{"formula": "MoO2(010) (P21/c) contact to B6O(0001) (R-3m)", "xc": "r²SCAN+rVV10 with HSE06 band edges", "remark": "this method failed a lab check: a barrier's change between two metals on one substrate", "barrier height ΦBn [eV]": 0.22, "barrier height ΦBp [eV]": 2.59}